Computed values

[HSE06 on r2SCAN geometries] low-density amorphous InGaZnO4 (5.53 g/cm³), O atom (bonded to 3 In and 1 Zn; 2.82 Å from the defect) at an O vacancy holding one H (charge -1; as H on metal; the missing O was bonded to 3 In and 1 Ga; nearest metals Ga at 2.0 Å, In at 2.2 Å, In at 2.3 Å, In at 2.7 Å and In at 3.0 Å) (remark: such values missed their lab check; a learned potential made the glass; metals trap two of the electrons, and in HSE06 such forms are almost never as stable as charge +1): ¹⁷O C_Q = 1.66 MHz